First-principles data

DFT-r2SCAN run on ErSc3O6 in I2_12_12_1, #24 finished: density = 5.30 g cm⁻³, formation energy with respect to competing phases = 17 meV/atom
r2SCAN+rVV10 run on 1T-tantalum disulfide finished: density = 6.98 g cm⁻³, formation energy with respect to competing phases = 24 meV/atom, cohesion energy = 5.97 eV per atom, DOS at E_F = 0.50 per eV per atom [measured: density 7.16 g/cm³ (1s, x-ray); TaS2 (phase not stated): cohesive energy 5.87 eV per atom]
DFT-r2SCAN run on Ti2CuN in P6_3/mmc, #194 finished: density = 5.81 g cm⁻³, formation energy with respect to competing phases = 111 meV/atom, cohesion energy = 5.50 eV per atom, DOS at E_F = 0.42 per eV per atom
optB86b-vdW run on TlIn3Br4 in Amm2 finished: density = 5.60 g cm⁻³, formation energy with respect to competing phases = 2 meV/atom
r2SCAN+rVV10 run on Cu2ZrCl6 in C2/m, #12 finished: density = 3.42 g cm⁻³, formation energy with respect to competing phases = 5 meV/atom, cohesion energy = 3.94 eV per atom
DFT-r2SCAN run on B33 nitinol in Cmcm, #63 finished: density = 6.54 g cm⁻³, formation energy with respect to competing phases = -32 meV/atom, cohesion energy = 5.07 eV per atom, DOS at E_F = 0.38 per eV per atom [measured: TiNi (phase not stated): density 6.45 g/cm³ (55-Nitinol, near-equiatomic)]
r2SCAN+rVV10 run on Ba2CaLaSb3 in P2_13, #198 finished: density = 5.33 g cm⁻³, formation energy with respect to competing phases = 53 meV/atom, cohesion energy = 4.07 eV per atom
r2SCAN+rVV10 run on CH3NH3SnI3 in R3m, #160 finished: density = 3.65 g cm⁻³, formation energy with respect to competing phases = 45 meV/atom, cohesion energy = 3.25 eV per atom
r2SCAN+rVV10 run on NaScSe2 in R-3m, #166 finished: density = 4.15 g cm⁻³, formation energy with respect to competing phases = -143 meV/atom, cohesion energy = 4.54 eV per atom
DFT-r2SCAN run on Pd6Be in I222, #23 finished: density = 10.67 g cm⁻³, cohesion energy = 4.17 eV per atom, DOS at E_F = 1.258 per eV per atom
DFT-r2SCAN run on Ba7Ho2Ti7O24 in R3 finished: density = 6.27 g cm⁻³, formation energy with respect to competing phases = 43 meV/atom
DFT-r2SCAN run on LiPt2Cu in P-3m1, #164 finished: density = 13.97 g cm⁻³, cohesion energy = 4.60 eV per atom, DOS at E_F = 0.332 per eV per atom
DFT-r2SCAN run on PtCdIn in R-3m, #166 finished: density = 10.74 g cm⁻³, cohesion energy = 3.52 eV per atom, DOS at E_F = 0.40 per eV per atom
r2SCAN+D4 run on (HF)3(NF3) in P2_1, #4 finished: density = 1.96 g cm⁻³, formation energy with respect to competing phases = 6 meV/atom
r2SCAN+rVV10 run on AcRu2As2 in I4/mmm finished: density = 9.65 g cm⁻³, formation energy with respect to competing phases = 9 meV/atom, cohesion energy = 5.51 eV per atom, DOS at E_F = 0.59 per eV per atom
r2SCAN+rVV10 run on beta-gallium oxyhydroxide finished: density = 5.46 g cm⁻³, formation energy with respect to competing phases = 10 meV/atom, cohesion energy = 4.54 eV per atom [measured: GaO(OH) (orthorhombic, Pnma): density 5.23 g/cm³ (298 K)]
r2SCAN+rVV10 run on Ca2Sb in I4/mmm, #139 finished: density = 3.58 g cm⁻³, formation energy with respect to competing phases = -3 meV/atom, cohesion energy = 3.47 eV per atom [measured: Ca2Sb (I4mm): density 3.65 g/cm³ (single crystal)]
DFT-r2SCAN run on YPt3H3 in P6_3/mmc, #194 finished: density = 13.96 g cm⁻³, formation energy with respect to competing phases = -6 meV/atom, cohesion energy = 4.64 eV per atom, DOS at E_F = 0.381 per eV per atom
r2SCAN+rVV10 run on Pa5SiSb3 in P6_3/mcm, #193 finished: density = 11.63 g cm⁻³, cohesion energy = 5.89 eV per atom, DOS at E_F = 1.376 per eV per atom
DFT-r2SCAN run on CaReH8 in Cm, #8 finished: density = 4.59 g cm⁻³, cohesion energy = 3.02 eV per atom, DOS at E_F = 0.084 per eV per atom
DFT-r2SCAN run on potassium difluoroiodate in Pca2_1, #29 finished: density = 3.75 g cm⁻³, formation energy with respect to competing phases = 12 meV/atom, cohesion energy = 3.13 eV per atom
r2SCAN+rVV10 run on BaAlGeH in P-3m1 finished: density = 4.60 g cm⁻³, cohesion energy = 3.73 eV per atom
DFT-r2SCAN run on SrAlSiN3 in Cc, #9 finished: density = 4.18 g cm⁻³, formation energy with respect to competing phases = 5 meV/atom, cohesion energy = 5.54 eV per atom [measured: SrAlSiN3 (orthorhombic, Cmc21): density 4.145 g/cm³ (calculated from X-ray cell)]
r2SCAN+rVV10 run on Mo2Pb9S4 in P-3m1 finished: density = 9.59 g cm⁻³, cohesion energy = 3.81 eV per atom, DOS at E_F = 0.343 per eV per atom
DFT-r2SCAN run on lanthanum sulfide bromide in P-62m, #189 finished: density = 5.31 g cm⁻³, formation energy with respect to competing phases = 110 meV/atom, cohesion energy = 5.08 eV per atom [measured: LaSBr (CeSI type, orthorhombic, Pbca): density 4.72 g/cm³ (X-ray density)]
rev-vdW-DF2 run on orthorhombic thallium(I) iodide finished: density = 7.04 g cm⁻³, formation energy with respect to competing phases = -149 meV/atom [measured: density 7.1 g/cm³ (298 K)]
DFT-r2SCAN run on Ba5Cd2Ga3Pb in P-6m2, #187 finished: density = 5.95 g cm⁻³, cohesion energy = 2.68 eV per atom, DOS at E_F = 0.207 per eV per atom
DFT-r2SCAN run on alpha-Na3PO4 in P-421c, no spin finished: density = 2.79 g cm⁻³, cohesion energy = 4.62 eV per atom [measured: Na3PO4 (P-421c): cohesive energy 3550.7 kJ/mol, or 4.6 eV per atom (enthalpy of atomisation at 298 K)]
DFT-r2SCAN run on sodium bismuthate in Cmcm, #63 finished: density = 7.04 g cm⁻³, formation energy with respect to competing phases = 45 meV/atom, cohesion energy = 3.61 eV per atom [measured: NaBiO3 (R-3): density 6.5 g/cm³ (given as relative density)]
DFT-r2SCAN run on ThPdAl in P-62m, #189 finished: density = 9.46 g cm⁻³, formation energy with respect to competing phases = -60 meV/atom, cohesion energy = 5.37 eV per atom, DOS at E_F = 0.45 per eV per atom
r2SCAN+rVV10 run on RbHIBr in R3m, #160 finished: density = 2.75 g cm⁻³, formation energy with respect to competing phases = 80 meV/atom, cohesion energy = 2.47 eV per atom
DFT-r2SCAN run on Hf3Tc3ZnGe2 in P-62m, #189 finished: density = 11.72 g cm⁻³, formation energy with respect to competing phases = 106 meV/atom, cohesion energy = 5.77 eV per atom, DOS at E_F = 0.64 per eV per atom